crystal; space group; functional; result
rhombohedral AlIn4Sb5; R3m; OFR2; volume 33.2 Å³/atom
tetragonal Cd2NSnY; P4/mmm; optB88-vdW; computed band gap 0.00 eV
tetragonal CuMgP; P4/nmm; r²SCAN; volume 15.0 Å³/atom
orthorhombic Hf3SeTe; Cmcm; r2SCAN+D3(BJ); mean distance from Se to its 5 nearest neighbours 2.750 Å